Computed values

Formula & Symmetry & Method & Result \\
\hline
La5RuIn2 & Pbam & DFT-r2SCAN & Bader volume averaged over La sites 27.8 Å^3; Bader volume averaged over Ru sites 34.8 Å^3; Bader volume averaged over In sites 41.4 Å^3 \\
AuGa$_3$Ge$_2$Mg$_3$ & P$\bar{6}$2m & DFT-r2SCAN & N(E$_F$) including spin-orbit coupling 0.23 per eV per atom \\
K$_2$O$_4$RbTc & I$\bar{4}$2m & r²SCAN shifted to the HSE06 gap & calculated excess of the optical onset over the energy gap 0.45 eV; direct absorption edge (α = 10 μm⁻¹) 2.87 eV; α at 589 nm (direct transitions only) 0.00 per μm; photovoltaic efficiency limit of a 0.5 μm film from direct optical transitions 6.2 % \\
BiCu$_2$LaO$_2$Te$_2$ & P4mm & DFT-r2SCAN & pressure coefficient of the band gap dE_g/dP 65.9 meV/GPa; calculated hydrostatic deformation potential of the gap (dE_g/dlnV) -4.64 eV; calculated direct-gap volume deformation potential a$_V$ -4.94 eV; bulk modulus 70.4 GPa \\